compound; space group; case; observed; theory; remark; surface energy [J/m²]
IrCoSi4 (101) surface; P4/mmm, no. 123; 6.4 Å film; -; PET-OMAD-S (machine-learned potential); -; 1.31
A-type Gd2O3 (0001) surface; -; 17.5 Å film; -; PBEsol; -; 0.86
ordered Hf0.5Ti0.5WO4 (010) surface; Cmmm, no. 65; 10.3 Å film; -; r2SCAN; doubtful: it includes the strain energy of another functional's geometry; 1.22
CoAgAl2; P4/mmm; (110) surface, 4.1 Å film; -; LDA; doubtful: it includes the strain energy of another functional's geometry; 1.83
ordered In0.75Ga0.25Te (100) surface; I-42m, no. 121; 8.2 Å film; -; r2SCAN; doubtful: it includes the strain energy of another functional's geometry; 0.13
Ga3AsSb2 (11-20) surface; P3m1, no. 156; 8.5 Å film; -; PBEsol; -; 0.54
CuInO2 (11-20) surface; R3m, no. 160; 5.1 Å film; -; SevenNet-0 (machine-learned potential); -; 0.47
Ca2Ag7 (001) surface; Cmcm, no. 63; 7.1 Å film; -; PBE; -; 0.72
Co2NiSi6; Immm; (001) surface, 5.6 Å film; -; LDA; -; 2.03
manganosite (MnO); -; (001)-oriented surface, 6.7 Å film; -; PBE; not the ground state; 0.51
Ag2S (100) surface; P43212, no. 96; 4.5 Å film; -; r2SCAN; -; 0.43
tetragonal MgF2 (001) surface; -; 4.5 Å film; -; PW91; doubtful: it includes the strain energy of another functional's geometry; 1.03
Ge3C (11-20) surface; P3m1, no. 156; 9.0 Å film; -; PBE; doubtful: it includes the strain energy of another functional's geometry; 0.32
SrAlSi (11-20) surface; P-6m2, no. 187; 10.6 Å film; -; r2SCAN; -; 0.98
NiCuZn2 (110) surface; Pmmm, no. 47; 8.3 Å film; -; PBEsol; -; 1.46
wurtzite MgTe; P63mc; (11-20) surface, 11.4 Å film; -; r2SCAN; -; 0.36
AlInGa4P4As2 (010) surface; Cm, no. 8; 11.9 Å film; -; r2SCAN; doubtful: it includes the strain energy of another functional's geometry; 0.86
FeCoNi (100) surface; I4mm, no. 107; 3.7 Å film; -; LDA; doubtful: it includes the strain energy of another functional's geometry; 3.42
ordered Al0.75In0.25As0.25Sb0.75 (11-20) surface; R3m, no. 160; 4.3 Å film; -; MACE-MPA-0+D3(BJ) (machine-learned potential); -; 0.79
CsICl2 (10-10) surface; R-3m, no. 166; 3.6 Å film; -; r2SCAN; -; 0.12
Nb2VSn; Ama2; (010) surface, 11.0 Å film; -; r2SCAN; -; 2.13
ordered Ge0.5Si0.5O2 (010) surface; Pmn21, no. 31; 17.3 Å film; -; PBE+D3; doubtful: it includes the strain energy of another functional's geometry; 0.95
brookite TiO2; Pbca; (010) surface, 9.2 Å film; TiO2 (brookite, Pbca): mean surface energy 1 J/m² (calorimetry); LDA; doubtful: it includes the strain energy of another functional's geometry; 1.22
Rh3Si2 (0001) surface; P-3m1, no. 164; 5.0 Å film; -; PET-OMat-S (machine-learned potential); -; 1.66
TaPO (010) surface; P21/c, no. 14; 8.5 Å film; -; PBE; -; 1.15
lime (CaO); -; (110)-oriented surface, 3.4 Å film; CaO (Fm-3m): mean surface energy 1.31 J/m² (296 K, total surface energy, heat of solution); PBE+D3(BJ); doubtful: it includes the strain energy of another functional's geometry; 1.46
TiNiCuZn; P4mm; (110) surface, 4.3 Å film; -; PBE; -; 1.34
cubic SrF2 (111) surface; -; 10.1 Å film; surface energy 0.42 J/m² (single crystal, (111) face, cleavage); PBEsol; doubtful: it includes the strain energy of another functional's geometry; 0.41
CoPdSi2 (001) surface; P21, no. 4; 4.6 Å film; -; LDA; doubtful: it includes the strain energy of another functional's geometry; 1.48
ordered Al0.5Ga0.5As (010) surface; Cm, no. 8; 6.0 Å film; -; PET-MAD-S 1.6+D3(BJ) (machine-learned potential); -; 0.87
hcp Cu (11-20) surface; -; 6.4 Å film; Cu (Fm-3m): mean surface energy 1.65 J/m² (solid-vapour); SevenNet-l3i5 (machine-learned potential); -; 1.58
HfSiC2 (11-20) surface; R3m, no. 160; 8.2 Å film; -; LDA; doubtful: it includes the strain energy of another functional's geometry; 1.95